formula; functional; result
film of cubic Ir(110) on CaF2-type NiSi₂(110); r²SCAN+rVV10; "W_sep 4.99 J/m^2; shortest interatomic distance across the interface 2.46 Å; ΔΦ (film relative to the substrate) 0.44 eV"
Pt₂Si(112) covered by Ru(0001); r²SCAN+rVV10; "W_sep 3.93 J/m^2; work of adhesion (lesser of the work of separation and twice the metal surface energy) 3.93 J/m^2; θ_c 78 °; interfacial separation 2.06 Å"